First-principles data

N₆Ta₃Y (space group #206) by r²SCAN => total magnetic moment per atom 0.00 μ_B/atom
Sr2V3O9 (space group Cc) by r2SCAN+U+rVV10 => total magnetic moment per atom 0.00 μ_B/atom
CF₂O (space group #113) by r2SCAN+rVV10 => total magnetic moment per atom 0.00 μ_B/atom
Ir₂Mo (space group #62) by r²SCAN => total magnetic moment per atom 0.00 μ_B/atom
ReSi₂ (space group #139) by r2SCAN+rVV10 => total magnetic moment per atom 0.00 μ_B/atom
NbV5C3 (space group C2/m) by r²SCAN => total magnetic moment per atom 0.00 μ_B/atom
Bi₈Cu₃Nd₄ (space group #115) by r2SCAN+rVV10 (remark: 4f moments left out) => total magnetic moment per atom 0.00 μ_B/atom
ZrAuGa2 (space group P4/mmm) by GGA-PBEsol => total magnetic moment per atom 0.00 μ_B/atom
Ho₃NPb (space group #221) by r²SCAN (remark: 4f moments left out) => total magnetic moment per atom 0.00 μ_B/atom
Gd₃InN (space group #221) by r2SCAN+rVV10 => total magnetic moment per atom 4.38 μ_B/atom
Al₂Fe₃Ge (space group #164) by r²SCAN => total magnetic moment per atom 0.00 μ_B/atom
AsMg₂N₃ (space group #44) by r²SCAN => total magnetic moment per atom 0.00 μ_B/atom
AcH₃ (space group #225) by optB86b-vdW => total magnetic moment per atom 0.00 μ_B/atom
Ba4Si2O (space group P21/m) by r²SCAN => total magnetic moment per atom 0.00 μ_B/atom
BaO₅Si₂ (space group #64) by r²SCAN => total magnetic moment per atom 0.00 μ_B/atom
Ge₅Pt₃Sm₂ (space group #72) by r²SCAN (remark: 4f moments left out) => total magnetic moment per atom 0.00 μ_B/atom
Sn₄Ti₅ (space group #193) by r²SCAN (remark: the magnetic order is undecided) => total magnetic moment per atom 0.09 μ_B/atom
ordered Fe₃Sn₀.₉₃₇₅Ge₀.₀₆₂₅ (space group #42) by r²SCAN => total magnetic moment per atom 1.98 μ_B/atom
Sr22Nb10O47 (space group P1) by r²SCAN => total magnetic moment per atom 0.00 μ_B/atom
ordered Al₂Ge₁.₇₅Si₀.₂₅O₇ (space group #1) by HSE => total magnetic moment per atom 0.00 μ_B/atom
As3Se4 (space group C2/m) by r2SCAN+rVV10 => total magnetic moment per atom 0.00 μ_B/atom
Ca₂O₈Se₃ (space group #2) by r²SCAN => total magnetic moment per atom 0.00 μ_B/atom
Mo₁₅O₄₈SeY₁₆ (space group #2) by r2SCAN+U => total magnetic moment per atom 0.03 μ_B/atom
anatase-type O₂Zr by r²SCAN => total magnetic moment per atom 0.00 μ_B/atom
ZrMn4Ni15 (space group P4/mmm) by r²SCAN (remark: the magnetic order is undecided) => total magnetic moment per atom 1.11 μ_B/atom
ordered CdTe₀.₂Se₀.₈ (space group #119) by r2SCAN+rVV10 => total magnetic moment per atom 0.00 μ_B/atom
C₃TaTi₂ (space group #164) by r²SCAN => total magnetic moment per atom 0.00 μ_B/atom
Ni₆TiZn₅ (space group #65) by r²SCAN => total magnetic moment per atom 0.00 μ_B/atom
Al₅Dy₃O₁₂ (space group #230) by HSEsol (remark: 4f moments left out) => total magnetic moment per atom 0.00 μ_B/atom
BiO₂₈Si₈Ti₇ (space group #5) by HSE (remark: the magnetic order is undecided) => total magnetic moment per atom 0.02 μ_B/atom
Co₃CuSc₄ (space group #123) by r²SCAN => total magnetic moment per atom 0.16 μ_B/atom
Pt₂Sr₃Zn₃ (space group #63) by r²SCAN => total magnetic moment per atom 0.00 μ_B/atom